First-principles data

At the GGA-PBEsol level, Ba2MnZnO2SeS (P3m1) (FM state) shows a formation energy of -1.75 eV per atom.
When unstrained PbO (β-PbO massicot, orthorhombic, Pbcm) is measured, the band gap is 2.7 eV. At the r2SCAN+rVV10 level, β-PbO (Pbcm) (+2% axial strain along [010] at fixed cross-section) shows a calculated band-gap energy of 2.42 eV.
When unstrained Tl2GeSe3 (triclinic, P-1) is measured, the band gap is 1.7 eV. According to GGA-PBEsol, Tl2GeSe3 (P-1) (+1.5% biaxial strain in the (001) plane) has a calculated minimum vertical band gap of 1.024 eV.
According to SOGGA, Cd3Mg2Se3Te2 (R3m) (at 4 GPa) has a N(E) within ~0.2 eV of EF of 0.150 states/eV per atom.
According to DSH, AgZnNbO4 (I-4) has a calculated band-gap energy of 5.25 eV.
According to PET-OMat-S (machine-learned potential), Ti5Al2C2N (R-3m) has a polycrystalline shear modulus in the Voigt-Reuss-Hill approximation of 114.0 GPa, an isotropic Young's modulus in the Voigt–Reuss–Hill (VRH) scheme of 273.0 GPa, a C11 of 301.1 GPa, a C12 of 75.45 GPa, a C13 of 74.69 GPa and a C33 of 300.1 GPa.
According to rev-vdW-DF2, Sc2Bi2Sb2S9 (Cm) has a hole effective mass (harmonic mean over directions) of 0.455 m₀.
According to r2SCAN meta-GGA, Hf5Sb4 (I4/m) has a volume of 25.2 Å^3/atom.